First-principles data

| Compound | Space group | Case | Theory | Remark | Result |
|---|---|---|---|---|---|
| magnesium zinc tin selenide Mg$_{3}$Zn$_{12}$SnSe$_{16}$ | I$\bar{4}$m2, No. 119 | - | r²SCAN, harmonic | - | lowest zone-center optical phonon frequency from r2SCAN (imaginary modes shown as negative) -20 cm⁻¹; r2SCAN maximum zone-center phonon frequency without the nonanalytic correction 302 cm⁻¹; lowest r2SCAN vibrational frequency among modes that double the unit cell (negative for an imaginary mode) -26 cm⁻¹; r2SCAN most negative phonon frequency (0 if no imaginary modes) -26 cm⁻¹; phonon cutoff frequency from r2SCAN 306 cm⁻¹ |
| InAsTe$_{3}$ | R3m, No. 160 | - | optB86b-vdW | - | atomic volume 29.4 A^3/atom |
| titanium aluminum antimonide Ti$_{6}$AlSb | Pm$\bar{3}$, No. 200 | - | PBEsol | - | magnetization M 0.00 μB per atom |
| Co$_{2}$Ir intermetallic | Cmcm, No. 63 | (021) face | r²SCAN+rVV10 | - | work function 4.51 eV |
| scandium silver telluride Sc$_{2}$AgTe | Cmcm, No. 63 | - | r2SCAN | - | atomic volume 23.2 A^3/atom |
| Sn$_{5}$Ta$_{3}$O$_{12}$F | P6$_{3}$/m, No. 176 | - | r2SCAN | - | magnetization M 0.00 μB per atom |
| InAsSe | Pnma, No. 62 | - | r²SCANh | - | theoretical band-gap energy 1.41 eV |
| ThCuAl2 | Cmcm | - | r2SCAN | - | ΔH$_{f}$ -0.48 eV per atom |
| ZrTa2C2 | R-3m | - | r2SCAN | - | modulus of rigidity 166 GPa; Young modulus 408 GPa |
| Ag$_{2}$HgGeSe$_{4}$(103) slab | I$\bar{4}$2m, No. 121 | - | r2SCAN | - | γ$_{surf}$ 0.30 J/m^2 |
| LiPN2 | I-42d | (001) surface | r²SCAN+rVV10 | may be polar | γ$_{surf}$ 2.83 J/m^2 |
| barium magnesium silicide BaMg$_{6}$Si$_{2}$ | P4/mmm, No. 123 | (103) face | r2SCAN | - | work function 3.29 eV |
| MgAl$_{2}$GeN$_{4}$ | I$\bar{4}$2m, No. 121 | - | HSE06 | - | ΔH$_{f}$ -1.03 eV per atom |
| Ga$_{2}$GeS | I$\bar{4}$2d, No. 122 | - | r²SCAN+rVV10 | - | Wulff shape elongation 1.13; ECS flatness 1; fraction of the Wulff shape covered by the predominant {hkl} family 38 %; mean specific surface energy of the Wulff polyhedron 0.85 J/m^2; E$_{f}$ of a 5 nm nanoparticle -0.227 eV per atom; sphericity (Wulff construction) 0.95 |
| scandium zirconium nitride ScZrN$_{2}$ | R$\bar{3}$m, No. 166 | (10$\bar{1}$4) face, slab: large | RPBE | - | energy of adsorption of OH (GGA-RPBE) -1.027 eV |
| Zr2Ni3Si | P63/mmc | - | r2SCAN | - | density 7.66 g cm⁻³; formation energy with respect to competing phases 52 meV per atom; E$_{coh}$ per atom 5.63 eV per atom; DOS at E$_{F}$ 0.77 per eV per atom |
| lead chromium oxide Pb$_{3}$CrO$_{6}$ | Cmc2$_{1}$, No. 36 | - | r2SCAN | - | magnetization M 0.00 μB per atom |
| Lu$_{2}$NiAg intermetallic | Fm$\bar{3}$m, No. 225 | - | r2SCAN | - | magnetization M 0.00 μB per atom |
| copper zirconium telluride Cu$_{4}$ZrTe$_{4}$ | I$\bar{4}$2m, No. 121 | - | HSE06 | - | theoretical band-gap energy 1.93 eV |
| CaTaPd6 | P4/mmm | - | r2SCAN | - | magnetization M 0.00 μB per atom |
| HfTeSe$_{4}$ | P2/m, No. 10 | - | r²SCAN+D4 | - | atomic volume 27.2 A^3/atom |
| Zr6O | P2221 | (121) surface | r2SCAN | - | γ$_{surf}$ 1.91 J/m^2 |
| Gd4Mo4O11 | Pbam | - | r2SCAN | the magnetic order is undecided | maximum local moment m$_{max}$ 6.86 Bohr magnetons; saturation magnetisation μ_0M_s 0.00 T; energy by which FM order is favored over the best competing order -4 meV per magnetic atom |
| niobium carbide Nb$_{3}$C$_{2}$ | R$\bar{3}$m, No. 166 | (0001) face | r2SCAN | - | γ$_{surf}$ 2.39 J/m^2 |
| niobium gallium boride Nb$_{4}$GaB | Cmcm, No. 63 | - | r2SCAN | - | modulus of rigidity 92 GPa; Young modulus 238 GPa |
| titanium zinc antimonide Ti$_{6}$ZnSb | Pm$\bar{3}$, No. 200 | - | PBEsol | - | atomic volume 16.4 A^3/atom |
| Hf$_{3}$Ni$_{7}$ intermetallic | P$\bar{1}$, No. 2 | (11$\bar{1}$) face, spin-paired calculation | r2SCAN | - | γ$_{surf}$ 2.42 J/m^2 |
| platinum gallium tin oxide PtGa$_{15}$Sn$_{8}$O$_{32}$ | P1, No. 1 | (110) face | r2SCAN | may be polar | γ$_{surf}$ 0.90 J/m^2 |
| bismuth scandium oxide BiScO$_{4}$ | P2/c, No. 13 | - | an optimally tuned hybrid (PBE-based, with a spin-orbit correction) | - | theoretical smallest vertical gap minus fundamental gap at the optimally tuned hybrid level 0.03 eV |
| Si15AsF64 | P-43m | - | rev-vdW-DF2 | the magnetic order is undecided | magnetization M 0.01 μB per atom |
| InSbSe$_{3}$ | Pnma, No. 62 | - | DD-RSH-CAM with spin-orbit coupling | - | theoretical DD-RSH-CAM minimum direct gap minus fundamental gap 0.15 eV |
| CaCrO4 | I41/amd | (100) surface | r2SCAN | - | CBM depth below vacuum (semi-local functional) 5.18 eV; semi-local DFT ionization potential (IP) 7.91 eV |